compound, symmetry, case, measured, theory, remark, surface energy γ [J m⁻²]
Ca5Ni9, R3m, (10-14) surface, -, r2SCAN, -, 1.13
SrFeAlTiN2, P2_1/m, (110)-oriented surface, -, PBEsol, -, 1.44
Cs2PbCdO4, I-4, (112) surface, -, r2SCAN, -, 0.49
BaMn4N3, P4/mmm, (110)-oriented surface, -, r2SCAN, perhaps lowered by a distortion, 0.38
Al2V2O7, P-1, (-241)-oriented surface, -, r2SCAN, -, 0.97
Ca2RuSbO7, Imma, (013) surface, -, r2SCAN, may be polar, 1.42
B2AsP, I-42d, (211)-oriented surface, -, r2SCAN, may be polar, 1.86
Ba6Bi2O11, P1, (1-21)-oriented surface, -, r2SCAN, perhaps lowered by a distortion, 0.76
NiIr7, Fm-3m, (110) surface, -, r2SCAN, -, 2.88
NbSbS3, Pnma, (001)-oriented surface, -, r²SCAN+rVV10, -, 0.29
LiAl(SeO4)2, C2/m, (001)-oriented surface, -, r2SCAN, -, 0.28
Nb4CrC4, I4/m, (001)-oriented surface, -, r2SCAN, -, 1.87
MgAl2O4, I-42m, (110)-oriented surface, "MgAl2O4 (spinel, Fd-3m): mean surface energy = 1.8 J/m² (surface enthalpy, average over faces, derived indirectly, oxide melt solution calorimetry)", r2SCAN, -, 1.16
MgAuAs, Pnma, (111)-oriented surface, -, r²SCAN+rVV10, -, 0.55
beta-B2O3, Cmc21, (100) surface, B2O3 (phase not stated): mean surface energy = 0.096 J/m² (solid), r2SCAN, -, 0.81
LiGaBr4, P2_1/c, (010)-oriented surface, -, r²SCAN+rVV10, -, 0.13
MnCo3Ga4, P4/mmm, (110)-oriented surface, -, r2SCAN, -, 1.44
Mg2(BO3)(OH), Pnma, (130)-oriented surface, -, r²SCAN+rVV10, -, 0.94
As4Te4ICl3, R3m, (0001)-oriented surface, -, r²SCAN+rVV10, -, 0.20
V3Zn2N, P4_132, (210)-oriented surface, -, r2SCAN, -, 2.70
full-Heusler Co2CrSi, -, (211)-oriented surface, -, r2SCAN, -, 2.87
ScSiO2N, Pna21, (110) surface, -, r2SCAN, -, 1.35
Cs3SI, Cmcm, (011)-oriented surface, -, r2SCAN, -, 0.15
pyrite-type GeO2, -, (221)-oriented surface, -, r2SCAN, -, 1.07
CdZn2TeSe2, Cc, (33-1)-oriented surface, -, r²SCAN+rVV10, -, 0.44
CuFeO2, P41212, (210) surface, -, r²SCAN+U, -, 0.89
LiCa6Ni5N6, P2/m, (010)-oriented surface, -, PBEsol, -, 1.39
Co6PdPt, Fm-3m, (110)-oriented surface, -, r2SCAN, -, 2.31
FeNiIr2, I-4m2, (101) surface, -, r2SCAN, -, 2.49
CaSc2O4, Fd-3m, (311)-oriented surface, -, r2SCAN, -, 1.37
Li2HfTeO6, R3, (0001)-oriented surface, -, r²SCAN+rVV10, -, 0.42
LaCrCoSi2, P4/nmm, (103)-oriented surface, -, PBEsol, -, 1.60